Crystal	Case	Functional	Remark	Total electron-impact ionization cross section Q_ion(8 eV) [Å²]	Total electron-impact ionization cross section Q_ion(10 eV) [Å²]	Total electron-impact ionization cross section Q_ion(12 eV) [Å²]	Total electron-impact ionization cross section Q_ion(15 eV) [Å²]	Total electron-impact ionization cross section Q_ion(20 eV) [Å²]	Total electron-impact ionization cross section Q_ion(30 eV) [Å²]
gaseous Hf(NMe2)(OEt)	name: (dimethylamido)(ethoxo)hafnium	binary-encounter-Bethe (BEB) theory on G0W0 levels//ωB97X-D3(BJ)	not checked against measurements	1.17	2.46	3.83	6.19	10.8	17.1
gaseous AlH(OEt)	name: ethoxohydridoaluminium	binary-encounter-Bethe (BEB) theory on G0W0 levels//ωB97X-D3(BJ)	not checked against measurements	0.00698	0.350	0.822	2.12	4.70	8.22